underdense amorphous InGaZnO4 of density 5.53 g/cm³, O atom (neighbours Ga at 1.90 Å (which has 4 O), Ga at 1.94 Å (5 O), Zn at 2.12 Å (5 O), In at 2.17 Å (6 O)), sample 5, generated by quenching, no defect introduced by LAK ΔSCF on r2SCAN geometries (remark: not checked against measurements; a learned potential made the glass) → E_B(O 1s) − ⟨E_B(O 1s, defect-free film)⟩ 0.07 eV